DFT (PBEsol) run on Nb4Pt [C2/m], (110) surface, 13.0 Å film finished: mean density of states in a window of roughly ±0.2 eV centred on EF = 0.960 states/eV per atom
HSE06 hybrid DFT run on Sr2Mn3As2O2 [I4/mmm, No. 139], (100) facet, 3.9 Å film (remark: doubtful: it includes the strain energy of another functional's geometry) finished: surface energy σ = 0.71 J/m2
r2SCAN meta-GGA run on FePt3 [P4/mmm], Ni substituting for Fe, 1 in 8 finished: cell length a = 3.896 Å, c lattice constant = 3.850 Å, average distance from the dopant site to its 12 nearest neighbors = 2.744 Å, ΔV_atom/V_atom = -0.298 %
r2SCAN+SOC run on Ba5Ga5Sn intermetallic [P-6m2, No. 187], Hf-for-Ba substitution (Hf_Ba) (14-fold site), 1 in 15 (remark: doubtful: it includes the strain energy of another functional's geometry) finished: substitution energy E_sub = 2.21 eV
r2SCAN meta-GGA run on HfSSe, neutral missing S atom (v_S) in a sheet, 36-atom cell finished: out-of-plane distance between the outermost atoms = 3.240 Å, mean radial displacement of the defect's first coordination shell (positive outward) = 0.398 Å, largest displacement of a host atom = 0.399 Å
r2SCAN meta-GGA run on Y2FeIr4P3 [P-4m2] finished: mean density of states in a window of roughly ±0.4 eV centred on EF = 0.282 states/eV per atom, spin polarisation in the vicinity of the Fermi level = -0.28 %, highest spin moment of any atom = 2.769 μ_B
DFT-LDA run on ScRh2PtB [P2/m], Ag substituting for Pt, 1 in 6 finished: mean density of states in a window of roughly ±0.4 eV centred on EF = 0.309 states/eV per atom
HSE06 hybrid DFT run on GdCu intermetallic, slab cut parallel to the (110) plane, about 12 Å thick, with In for the outermost Cu finished: calculated energy gap = 0.00 eV
PET-OMAD-S (machine-learned potential) run on Y2Rh3Au intermetallic [R-3m, No. 166], neutral Y-on-Rh antisite defect (Y_Rh), 24-atom cell, from the pure elements finished: formation energy E_f = 1.24 eV
r2SCAN+D3(BJ) run on TaSe2H [R3m, No. 160], two-dimensional (2D) nanosheet, 1 layer finished: formation energy per atom = -0.79 eV/atom
HSE06 hybrid DFT run on AgSn4Sb5 [I4/mmm], (100) surface, 8.5 Å film finished: calculated energy gap = 0.00 eV
r2SCAN+SOC run on hafnium tantalum niobium nitride HfTa2NbN4 [P3m1, No. 156], (11-20) facet, 6.0 Å film (remark: doubtful: it includes the strain energy of another functional's geometry) finished: surface energy σ = 2.60 J/m2
r2SCAN meta-GGA run on Rb2CrCl4 (dirubidium tetrachlorochromate) [I4/mmm, No. 139], (001) facet, 7.9 Å film finished: average nearest-neighbor distance = 2.718 Å, slab thickness d between the centres of the outermost atoms = 4.867 Å, minimum atomic pair distance r_min = 2.433 Å
r2SCAN meta-GGA run on ZrTa2Fe3 intermetallic [P4/mmm, No. 123], (101) facet, 11.6 Å film finished: magnetization M = 0.52 μB/atom
DFT (PBEsol) run on titanium tin sulfide TiSn3S8 [R-3m, No. 166], neutral Sn self-interstitial (Sn_i), 24-atom cell (remark: doubtful) finished: M_tot per cell = 0.196 μ_B, highest spin moment of any atom = 0.047 μ_B
HSE06 hybrid DFT run on Sc3Pd2In3 intermetallic [P-62m, No. 189], (10-10) facet, 12.8 Å film finished: vacuum work function = 3.63 eV
r2SCAN meta-GGA run on strontium platinum arsenide SrPtAs [I41md, No. 109], (110) facet, 13.6 Å film finished: vacuum work function = 3.55 eV
r2SCAN meta-GGA run on manganese iron silicide MnFeSi2 [P21, No. 4], neutral Si-on-Fe antisite defect (Si_Fe), 32-atom cell (remark: doubtful) finished: mean radial displacement of the defect's first coordination shell (positive outward) = 0.022 Å, largest displacement of a host atom = 0.221 Å
MACE-MPA-0 (machine-learned potential) run on FeCo2Ga [Fm-3m], (110) surface, 6.0 Å film finished: surface energy σ = 2.00 J/m2
r2SCAN meta-GGA run on Ba2ZnAsSb [P21/m], neutral As vacancy, 30-atom cell finished: mean radial displacement of the defect's first coordination shell (positive outward) = -0.493 Å, largest displacement of a host atom = 0.495 Å
rev-vdW-DF2 run on Mg2InBi intermetallic [P4/mmm, No. 123] finished: mean density of states in a window of roughly ±0.4 eV centred on EF = 0.396 states/eV per atom
r2SCAN meta-GGA run on SrRuIrO6 [P312], neutral O interstitial, 27-atom cell (remark: doubtful) finished: M_tot per cell = 3 μ_B, highest spin moment of any atom = 1.484 μ_B
HSE06 hybrid DFT run on Fe4Rh4Ni5 [P-1], neutral Ni vacancy (next to 5 Fe, 4 Ni and 3 Rh), 26-atom cell, from the pure elements (remark: doubtful: it includes the strain energy of another functional's geometry) finished: formation energy E_f = 1.75 eV
HSE06 hybrid DFT run on calcium rhodium gallium germanide CaRh2GaGe [I4mm, No. 107], neutral Rh-on-Ge antisite defect (Rh_Ge), 25-atom cell, from the pure elements (remark: doubtful: it includes the strain energy of another functional's geometry) finished: formation energy E_f = 2.27 eV